Calculations on holes in the valence band of KYP$_2$O$_7$ (No. 63) with HSE06+SOC yield a Seebeck coefficient at 300 K and a carrier concentration of 1e+18 cm⁻³ of 677 μV/K, a Seebeck coefficient at 300 K and a carrier concentration of 1e+19 cm⁻³ of 480 μV/K, a Seebeck coefficient at 300 K and a carrier concentration of 1e+20 cm⁻³ of 289 μV/K and a Seebeck coefficient at 300 K and a carrier concentration of 1e+21 cm⁻³ of 140 μV/K. With r²SCAN+SOC, we obtain for electrons in the conduction band of Ca$_3$MgO$_4$ (No. 65) a Seebeck coefficient at 300 K and a carrier concentration of 1e+18 cm⁻³ of -461 μV/K, a Seebeck coefficient at 300 K and a carrier concentration of 1e+19 cm⁻³ of -271 μV/K, a Seebeck coefficient at 300 K and a carrier concentration of 1e+20 cm⁻³ of -124 μV/K and a Seebeck coefficient at 300 K and a carrier concentration of 1e+21 cm⁻³ of -43 μV/K. With r²SCAN+SOC, we obtain for holes in the valence band of calcite-type InBO$_3$ a Seebeck coefficient at 300 K and a carrier concentration of 1e+18 cm⁻³ of 737 μV/K, a Seebeck coefficient at 300 K and a carrier concentration of 1e+19 cm⁻³ of 539 μV/K, a Seebeck coefficient at 300 K and a carrier concentration of 1e+20 cm⁻³ of 343 μV/K and a Seebeck coefficient at 300 K and a carrier concentration of 1e+21 cm⁻³ of 161 μV/K. With HSE06+SOC, we obtain for electrons in the conduction band of CsIO$_3$ (No. 160) a Seebeck coefficient at 300 K and a carrier concentration of 1e+18 cm⁻³ of -444 μV/K, a Seebeck coefficient at 300 K and a carrier concentration of 1e+19 cm⁻³ of -249 μV/K, a Seebeck coefficient at 300 K and a carrier concentration of 1e+20 cm⁻³ of -86 μV/K and a Seebeck coefficient at 300 K and a carrier concentration of 1e+21 cm⁻³ of -32 μV/K. With HSE06+SOC, we obtain for holes in the valence band of TlNbOBr$_4$ (No. 5) a Seebeck coefficient at 300 K and a carrier concentration of 1e+18 cm⁻³ of 460 μV/K, a Seebeck coefficient at 300 K and a carrier concentration of 1e+19 cm⁻³ of 267 μV/K, a Seebeck coefficient at 300 K and a carrier concentration of 1e+20 cm⁻³ of 106 μV/K and a Seebeck coefficient at 300 K and a carrier concentration of 1e+21 cm⁻³ of 40 μV/K. With HSE06+SOC, we obtain for holes in Ca4SbPO (I4mm) a Seebeck coefficient at 300 K and a carrier concentration of 1e+18 cm⁻³ of 409 μV/K, a Seebeck coefficient at 300 K and a carrier concentration of 1e+19 cm⁻³ of 222 μV/K, a Seebeck coefficient at 300 K and a carrier concentration of 1e+20 cm⁻³ of 95 μV/K and a Seebeck coefficient at 300 K and a carrier concentration of 1e+21 cm⁻³ of 41 μV/K. Calculations on holes in the valence band of cubic double perovskite Ba$_2$BiSbO$_6$ with r²SCAN+SOC yield a Seebeck coefficient at 300 K and a carrier concentration of 1e+18 cm⁻³ of 619 μV/K, a Seebeck coefficient at 300 K and a carrier concentration of 1e+19 cm⁻³ of 421 μV/K, a Seebeck coefficient at 300 K and a carrier concentration of 1e+20 cm⁻³ of 230 μV/K and a Seebeck coefficient at 300 K and a carrier concentration of 1e+21 cm⁻³ of 66 μV/K. Calculations on electrons in the conduction band of AgMnO$_4$ (No. 14) with r²SCAN+SOC (remark: The undoped crystal's own electrons and holes change the coefficient by 10 μV/K or more up to 10¹⁸ per cm³ at 600 K and up to 10²⁰ at 900 K, and the second set's often at heavier doping and lower temperature too. Those values, of which some even have their sign reversed, hang on the gap, and on giving electrons and holes the same relaxation time. r2SCAN usually makes a gap too narrow. HSE06 gives these bands a gap of 1.41 eV) yield a Seebeck coefficient at 300 K and a carrier concentration of 1e+18 cm⁻³ of -674 μV/K, a Seebeck coefficient at 300 K and a carrier concentration of 1e+19 cm⁻³ of -476 μV/K, a Seebeck coefficient at 300 K and a carrier concentration of 1e+20 cm⁻³ of -284 μV/K and a Seebeck coefficient at 300 K and a carrier concentration of 1e+21 cm⁻³ of -115 μV/K.